First-principles data

Li2Ga2Se3Te (C2) (lattice fixed to that of Li2Ga2S3Te) was studied in RS-DDH, where its calculated minimum direct energy gap equals 3.149 eV.
C10Br8N2 (P21/c) was studied in LDA, where its directional harmonic mean hole mass ⟨1/mh*⟩⁻¹ equals 2.961 m_e.